Computed values

According to r2SCAN, monoclinic NaScZn4N4 (space group P2/m) has a theoretical energy band gap of 1.23 eV.

At the PBEsol level, orthorhombic PdAuIn8 (space group C222) shows an E_form of -0.16 eV atom⁻¹.

At the optB88-vdW level, tetragonal CdSnO2 (space group P4/nmm) (external pressure of 1 GPa) shows a mean atomic volume of 16.9 Å^3/atom.

At the PBE+D3(BJ) level, monoclinic TiPtS4 (space group P2/m) (same cell size and shape as HfPtS4) shows a theoretical energy band gap of 0.30 eV.

According to rev-vdW-DF2, trigonal Mn2PBr (space group P3m1) has an avg. Fermi velocity vF of 1.753 10⁵ m/s and a largest single-site spin moment (m_max) of 3.477 μ_B.

At the PBE level, rhombohedral Li3RuNi3O8 (space group R-3m) shows a magnetic moment of 0.24 Bohr magnetons per atom.

At the PW91 level, trigonal TiTa (space group P3m1) shows a DOS near EF (about ±0.2 eV) of 1.453 states/eV per atom.

At the PBE level, trigonal TaSiC2 (space group P3m1) (under uniaxial strain of -2.4% in the [0001] direction) shows a DOS near EF (about ±0.2 eV) of 0.236 states/eV per atom.

According to PBEsol, monoclinic Li2H2OS (space group Pm) has a theoretical energy band gap of 3.34 eV.

At the LDA (VWN) level, a two-dimensional structure of InSbSeTe2 (same cell size and shape as BiSbSeTe2) shows a theoretical energy band gap of 0.51 eV.

At the PBE+D3(BJ) level, hexagonal BiVP2Br2 (space group P-6m2) shows a DOS near EF (about ±0.2 eV) of 0.550 states/eV per atom.

In experiments on Cs2O (R-3m), the formation enthalpy is -82.1 kcal/mol, or -1.19 eV/atom (298 K). According to r2SCAN+rVV10, anti-CdCl2-type Cs2O (remark: doubtful: it includes the strain energy of another functional's geometry) has an E_form of -1.21 eV atom⁻¹.